Computed values

r2SCAN meta-GGA predicts that Fe₃Ni (space group P4/mmm, #123) has a resistivity times mean free path along worst axis of 10.8 ×10⁻¹⁶ Ω m² and a spin polarisation of current of 82 %.
r2SCAN meta-GGA predicts that Mg₂Au₈Sn (space group Immm, #71) has a resistivity times mean free path along worst axis of 19.2 ×10⁻¹⁶ Ω m².
r2SCAN meta-GGA predicts that Ta₈Mo (space group I4/mmm, #139) has a resistivity times mean free path along worst axis of 8.26 ×10⁻¹⁶ Ω m².
r2SCAN meta-GGA predicts that MgVB4 (space group P6/mmm) has a resistivity times mean free path along worst axis of 33.1 ×10⁻¹⁶ Ω m².